{"formula": "protonolysis reaction BCl₂OH(g) + H₂O(g) → BCl(OH)₂(g) + HCl(g)", "xc": "ωB97X-D3(BJ)", "reaction entropy ΔSr (298 K, 1 bar) [J/(mol K)]": -15.6, "zero-point vibrational energy contribution to the heat of reaction [kJ mol⁻¹]": -1.7}
{"formula": "SiH₂I₂ + TiCl₄ → SiHClI₂ + TiHCl₃ (gas-phase ligand exchange)", "xc": "ωB97X-D3(BJ)", "reaction entropy ΔSr (298 K, 1 bar) [J/(mol K)]": 20.9, "zero-point vibrational energy contribution to the heat of reaction [kJ mol⁻¹]": -4.0}
{"formula": "protonolysis reaction MoOClI₃(g) + HI(g) → MoOI₄(g) + HCl(g)", "xc": "ωB97X-D3(BJ)", "reaction entropy ΔSr (298 K, 1 bar) [J/(mol K)]": -4.3, "zero-point vibrational energy contribution to the heat of reaction [kJ mol⁻¹]": 0.4}
{"formula": "AlH(CH₃)₂ + GeH₄ → AlH₂(CH₃) + GeH₃CH₃ (gas-phase ligand exchange)", "xc": "ωB97X-D3(BJ)", "reaction entropy ΔSr (298 K, 1 bar) [J/(mol K)]": 4.6, "zero-point vibrational energy contribution to the heat of reaction [kJ mol⁻¹]": 2.0}
{"formula": "protonolysis reaction SiH₂ClCH₃(g) + H₂(g) → SiH₃Cl(g) + CH₄(g)", "xc": "ωB97X-D3(BJ)", "reaction entropy ΔSr (298 K, 1 bar) [J/(mol K)]": 9.1, "zero-point vibrational energy contribution to the heat of reaction [kJ mol⁻¹]": 14.5}
{"formula": "insertion reaction RhCl₃ + SiF₂ → Rh(SiClF₂)Cl₂ in the gas phase", "xc": "ωB97X-D3(BJ)", "remark": "a ground state's spin is unsure", "reaction entropy ΔSr (298 K, 1 bar) [J/(mol K)]": -151.5, "zero-point vibrational energy contribution to the heat of reaction [kJ mol⁻¹]": 8.1}
{"formula": "gas-phase abstraction Si(CH3)3(N(CH3)2) + CF3 → Si(CH3)3(N(CH2)(CH3)) + CHF3", "xc": "ωB97X-D3(BJ)", "reaction entropy ΔSr (298 K, 1 bar) [J/(mol K)]": 5.3, "zero-point vibrational energy contribution to the heat of reaction [kJ mol⁻¹]": -1.3}
{"formula": "the gas-phase oxidative addition Ir(hfac)(CO)2 + SiH4 → IrH(SiH3)(hfac)(CO)2", "case": "hfac: hexafluoroacetylacetonate", "xc": "ωB97X-D3(BJ)", "reaction entropy ΔSr (298 K, 1 bar) [J/(mol K)]": -124.7, "zero-point vibrational energy contribution to the heat of reaction [kJ mol⁻¹]": 6.3}
{"formula": "gas-phase protolysis Co(acac)2 + HN(CH3)2 → Co(N(CH3)2)(acac) + Hacac", "case": "Hacac: acetylacetone (enol), acac: acetylacetonate", "xc": "ωB97X-D3(BJ)", "reaction entropy ΔSr (298 K, 1 bar) [J/(mol K)]": 33.9, "zero-point vibrational energy contribution to the heat of reaction [kJ mol⁻¹]": -4.8}
{"formula": "gas-phase ligand exchange Ni(CH2CHCH2)Cp + Al(N(CH3)2)3 → Ni(N(CH3)2)Cp + Al(CH2CHCH2)(N(CH3)2)2", "xc": "ωB97X-D3(BJ)", "reaction entropy ΔSr (298 K, 1 bar) [J/(mol K)]": 55.8, "zero-point vibrational energy contribution to the heat of reaction [kJ mol⁻¹]": -6.4}
{"formula": "protonolysis reaction ZrCl₄ + CH₃CH(CH₃)OH → Zr(CH₃CH(CH₃)O)Cl₃ + HCl in the gas phase", "xc": "ωB97X-D3(BJ)", "reaction entropy ΔSr (298 K, 1 bar) [J/(mol K)]": -8.5, "zero-point vibrational energy contribution to the heat of reaction [kJ mol⁻¹]": -11.4}
{"formula": "gas-phase addition MoO2Cl2 + SiCl(CH3)3 → MoO(Si(CH3)3(O))Cl3", "xc": "ωB97X-D3(BJ)", "reaction entropy ΔSr (298 K, 1 bar) [J/(mol K)]": -173.1, "zero-point vibrational energy contribution to the heat of reaction [kJ mol⁻¹]": 4.2}
{"formula": "gas-phase reaction of Ir(Me-amd)(CO)₂ with SiH₂Cl₂ by oxidative addition to form Ir(Me-amd)(SiH₂Cl)Cl(CO)₂", "case": "Me-amd: N,N'-dimethylacetamidinate", "xc": "ωB97X-D3(BJ)", "remark": "the path may end in a higher isomer of the product", "reaction entropy ΔSr (298 K, 1 bar) [J/(mol K)]": -187.1, "zero-point vibrational energy contribution to the heat of reaction [kJ mol⁻¹]": 5.6}
{"formula": "MoF₅ + SiH₂Cl₂ → MoHF₄ + SiHCl₂F (gas-phase ligand exchange)", "xc": "ωB97X-D3(BJ)", "reaction entropy ΔSr (298 K, 1 bar) [J/(mol K)]": 1.2, "zero-point vibrational energy contribution to the heat of reaction [kJ mol⁻¹]": 0.8}
{"formula": "the gas-phase ligand exchange MoH2Cp2 + TiCl4 → MoHCp2Cl + TiHCl3", "xc": "ωB97X-D3(BJ)", "reaction entropy ΔSr (298 K, 1 bar) [J/(mol K)]": 18.7, "zero-point vibrational energy contribution to the heat of reaction [kJ mol⁻¹]": -1.8}
{"formula": "gas-phase ligand exchange MoO2(acac)2 + BCl3 → MoO2(acac)Cl + BCl2OC(CH3)(CHC(CH3)(O))", "case": "acac: acetylacetonate", "xc": "ωB97X-D3(BJ)", "reaction entropy ΔSr (298 K, 1 bar) [J/(mol K)]": 16.4, "zero-point vibrational energy contribution to the heat of reaction [kJ mol⁻¹]": 4.1}